Calculated properties

Ag₃TaO₄ [C2/c, monoclinic]
functional: r2SCAN
K0: 89 GPa

K3CuS2 [I4132]
functional: r2SCAN
density: 2.21 g/cc
E_hull (compound itself excluded from the hull): 81 meV/atom
cohesive energy: 3.07 eV atom⁻¹

HfMo₂O₈ [P2₁3, cubic]
functional: r2SCAN
EST (electron): 0.69 eV
separation between the self-trapped electron level and the bottom of the conduction band: 1.75 eV
depth of the small electron polaron state localised on molybdenum: 1.75 eV

IrSn₂ [Fm3̄m, cubic], (111) surface plane
functional: r2SCAN
electron work function: 4.45 eV

Cu₃Sn₂Si₃P₆ [I4̄3m, cubic]
functional: HSE06
computed minimum vertical gap between the valence and conduction bands: 0.53 eV

Mg₂₄Zn₇RuO₃₂ [Pm3̄m, cubic]
functional: r2SCAN
shear modulus G: 118 GPa
Young's modulus of elasticity: 288 GPa

BaAu2Sn [P63/mmc]
functional: r2SCAN
enthalpy of formation: -0.61 eV atom⁻¹

orthorhombic antiperovskite Sr₃SiO, Hᵢ defect
functional: r2SCAN, against HSE06's band edges
donor ionisation energy (EC − ED): 0.14 eV
acceptor energy level EA measured from the top of the valence band: 0.62 eV
trap depth of the deepest defect level, relative to the nearest band edge: 0.14 eV
formation energy of H_i⁺ at the VBM: 0.34 eV

K₄Bi₃SbO₁₂ [R3̄, rhombohedral]
functional: r2SCAN
K0: 65 GPa

La₅Si₂IF [C2/c, monoclinic]
functional: r2SCAN
density: 5.74 g/cc
E_hull (compound itself excluded from the hull): 128 meV/atom
cohesive energy: 4.73 eV atom⁻¹
electronic DOS g(EF): 0.75 per eV per atom

GdY2Sc2ZrO8(O2)2 [Cm]
functional: PBE0
density: 5.48 g/cc
E_hull (compound itself excluded from the hull): 166 meV/atom

V₄Fe₂Pt₃ [I4/mmm, tetragonal]
functional: r2SCAN
remark: the magnetic order is undecided
maximum atomic magnetic moment μ_max: 2.46 μ_B
net magnetization: 0.43 T
abs((N_↑ − N_↓)/(N_↑ + N_↓)) at EF: 11 %
energy of the lowest non-ferromagnetic order relative to the ferromagnetic state: 3 meV per magnetic atom

GaB₂N₃ [Cmc2₁, orthorhombic]
functional: HSE06
V/N: 7.3 Å³/atom

Mg2ThTe4 [Pnma]
functional: r2SCAN+rVV10
magnetic moment per atom: 0.00 μB/atom

SrLaIn₂As₃ [P3m1, trigonal]
functional: r2SCAN+rVV10
density: 5.62 g/cc
E_hull (compound itself excluded from the hull): 34 meV/atom
cohesive energy: 4.00 eV atom⁻¹

A15 Zr₃Au [Pm3̄n, cubic], (211) surface plane
functional: r2SCAN
electron work function: 3.62 eV

Sc3Hf4TaN8 [R-3m]
functional: r2SCAN
shear modulus G: 183 GPa
Young's modulus of elasticity: 445 GPa

Aurivillius-phase SrBi₂Ta₂O₉ [Cmc2₁, orthorhombic]
functional: HSE06
computed minimum vertical gap between the valence and conduction bands: 3.78 eV
observed: band gap 3.94 eV (photoconductivity)

Ba₈Hf₈O₂₃(O₂) [Pmmm, orthorhombic]
functional: HSE06
computed E_gap: 4.89 eV

Rb₂LiCuMg₂Te₄ [C222, orthorhombic]
functional: HSE06
computed E_gap: 3.02 eV

KAlW2O8 [P-3m1]
functional: r2SCAN
EST (electron): 1.00 eV
separation between the self-trapped electron level and the bottom of the conduction band: 2.42 eV
depth of the small electron polaron state localised on tungsten: 2.42 eV

Zr12Ni13Si11 [Pm], (101) surface, no spin
functional: r2SCAN
surface energy per unit area: 2.03 J m⁻²

ordered W₃Ge₀.₅Si₀.₅ [Pmma, orthorhombic]
functional: r2SCAN
K0: 277 GPa

Zn₁₁Fe₄PtI₃₂ [P1, triclinic]
functional: r2SCAN+rVV10
magnetic moment per atom: 0.00 μB/atom